Calculated properties

Compound & Case & Functional & Remark & Result \\
\hline
gaseous Hf(NH2)3(NMe2) & name: triamido(dimethylamido)hafnium & G0W0@ωB97X-D3(BJ)//ωB97X-D3(BJ) & not checked against measurements & binding energy of occupied level 1, counted from the highest, with levels of like energy grouped 8.3 eV; binding energy of occupied level 2, counted from the highest, with levels of like energy grouped 9.1 eV; binding energy of occupied level 3, counted from the highest, with levels of like energy grouped 9.6 eV; binding energy of occupied level 4, counted from the highest, with levels of like energy grouped 11.1 eV; binding energy of occupied level 5, counted from the highest, with levels of like energy grouped 12.3 eV; binding energy of occupied level 6, counted from the highest, with levels of like energy grouped 12.9 eV \\
amorphous oxide of In and Ga in the atomic ratio 1:5 & O atom (bonded to 4 Ga; 3.62 Å from the defect) at interstitial H (charge +1; as a hydroxyl; nearest metals Ga at 2.3 Å, Ga at 2.5 Å, Ga at 2.6 Å, Ga at 2.7 Å and Ga at 2.9 Å) & r2SCAN & such values missed their lab check; a learned potential made the glass & C_Q (e²qQ/h) of ¹⁷O -2.62 MHz; quadrupolar asymmetry 0.38 \\